DFT results

compound, symmetry, case, theory, remark, result
Pd3Co2Si10, I4/mmm, -1.6% equibiaxial strain in (001), MACE-MPA-0 (machine-learned potential), -, E_strain 2.261 meV/atom; half-trace of the in-plane stress tensor (compression negative) -1.536 GPa
GaIn2ScO6, R3, -, DFT-PBE, -, G_VRH 65.91 GPa; polycrystalline Young's modulus (Hill) 174.4 GPa; elastic constant C11 281.2 GPa; elastic constant C12 145.0 GPa; elastic constant C13 104.6 GPa
Tl3AsO3, R3m, -, DFT-PBEsol, doubtful, harmonic average of the effective mass of holes over crystal directions 1.042 m_e
CaLiSb, P4/nmm, -, hybrid DFT (HSE06), -, calculated minimum vertical band gap 1.516 eV
Nb4TaCN4, P-6m2, -, DFT-PBE, -, formation enthalpy -0.99 eV atom⁻¹
AuCu3-type YIn3, Pm-3m, -, DFT (r2SCAN), doubtful, average Fermi velocity 6.804 10⁵ m/s
AlGaCu2O4, P-3m1, -, DFT-PBEsol, without LO-TO splitting, highest optical phonon frequency at Γ 775 cm-1
ordered Si0.5Ge0.25Sn0.25, P-4m2, -1% equibiaxial strain in (001), revPBE, without LO-TO splitting, highest optical phonon frequency at Γ 370 cm-1
Ga2PAs, Cm, -, GLLB-SC, -, electron effective mass 0.09 m_e
antiperovskite AlTi3N, -, +0.75% equibiaxial strain in (001), DFT-PBE, -, E_strain 0.507 meV/atom; half-trace of the in-plane stress tensor (compression negative) 1.046 GPa
Al6GaN7, R3m, -1% equibiaxial strain in (0001), SevenNet-l3i5+D3(BJ) (machine-learned potential), -, E_strain 3.281 meV/atom; half-trace of the in-plane stress tensor (compression negative) -5.053 GPa
Ag2Zr, I4/mmm, -, DFT-PBE, -, formation enthalpy -0.07 eV atom⁻¹
ordered Mg0.2Zn0.8S, R3m, +1% equibiaxial strain in (0001), PET-OMAD-S+D3(BJ) (machine-learned potential), -, E_strain 1.725 meV/atom; half-trace of the in-plane stress tensor (compression negative) 1.421 GPa
SnGa2Ti2Ge, P4mm, [110] axis strained uniaxially by -0.5%, DFT-PBEsol, -, volume 17.5 Å^3/atom
Ni3IrSi4, Pm, -, DFT-PBE, -, formation enthalpy -0.55 eV atom⁻¹
ordered K0.5Li0.5Te, P6_3/mmc, 1.5 GPa, PW91, -, min. optical phonon freq. at Γ (imag. as negative) -39.39 cm-1
ordered W0.5Mo0.5O3, P4mm, -, DFT-PBEsol, -, formation enthalpy -2.10 eV atom⁻¹
NbNaO2, P6_3/mmc, -, r²SCAN+rVV10, -, calculated Eg 1.61 eV
3C-SiC, F-43m, [110] axis strained uniaxially by +3%, DFT-PBE, -, E_strain 12.49 meV/atom; σ_uniaxial (tensile > 0) 12.50 GPa
CuCo4Ta2Ti3, P4mm, -, RPBE, -, magnetization M 0.41 μB per atom
GeSiAs2O, Cc, -1.2% equibiaxial strain in (100), DFT (LDA), -, calculated Eg 0.61 eV
ZnCd2MgSe4, Amm2, [100] axis strained uniaxially by -2.4%, PBE+D3(BJ), -, calculated Eg 1.01 eV
Na3BS3, C2/c, +1.5% shear strain between [001] and [010], DFT (LDA), -, E_strain 0.151 meV/atom; τ_shear 0.169 GPa
Nb4Ge3C, P-43m, -, PET-MAD-S 1.6 (machine-learned potential), -, min. optical phonon freq. at Γ (imag. as negative) -39.90 cm-1